Calculated properties

We ran r2SCAN+rVV10 on the band of the O-H stretch of weakly hydrogen-bonded OH bonded to Si (the lower in wavenumber of 2 such; 2 modes per cell) at the reacting site after the step Zn-O-H* + HfCl4 → Zn-O-HfCl3* + HCl (earlier: ZnMe2 binds at O-H and loses Me as CH4, then H2O replaces the grafted group's Me with OH, releasing CH4) on α-cristobalite SiO2(101) with 4.9 single silanols per nm² (1.6 nm² cell) (remark: the product may have lower forms) and found that its average bond length for the stretching mode is 0.968 Å, its bond-projected interatomic force constant in Cartesian coordinates is 47.1 eV/Å² and its hydrogen-bonding distance H···Cl/O is 2.38 Å.